Simulation summary

adsorbate-free monoclinic HfO2(-111), one impact of a neutral 5 eV H atom, perpendicular impact, aimed 0.80 Å laterally from an O atom 1.2 Å beneath the top and 1.59 Å from a Hf atom 1.2 Å beneath the top, 0 K slab, at the instant of greatest force on the projectile by r2SCAN+rVV10 on r2SCAN geometries (remark: not checked against measurements; one trajectory, not a mean) -> potential energy with respect to the substrate at rest and the projectile at infinite separation 4.07 eV